Computed values

formula; space group; method; result
Dy2MgGe2; P4/mbm; phonons alone in PBEsol, at 300 K; electron mean free path at room temperature 8.2 nm
TaRu7; P-6m2; the Boltzmann equation for a metal (on r2SCAN's electron-phonon coupling, with PBEsol's spin-orbit correction); "electron mean free path at room temperature 3.5 nm; electron-phonon resistivity ρe-ph at room temperature 24.70 uOhm cm; r2SCAN square-wire resistivity ρ (w = 8 nm, T = 300 K, any SOC correction included) 23.8 uOhm cm; Drude relaxation time at room temperature (r2SCAN, with any spin-orbit correction) 6.1 fs; resistivity along the most resistive direction divided by that along the least resistive (r²SCAN, any spin-orbit correction included) 1.55; electrical resistivity due to phonon scattering at room temperature in the direction of highest conductivity (r²SCAN plus any spin-orbit coupling correction) 18.87 uOhm cm"
Ti4C3N; R-3m; phonons alone in r2SCAN, at 300 K; "electron mean free path at room temperature 13.2 nm; electron-phonon resistivity ρe-ph at room temperature 13.83 uOhm cm"
SrC6F; P-6m2, No. 187; phonons alone in PBEsol, at 300 K; electron mean free path at room temperature 21.6 nm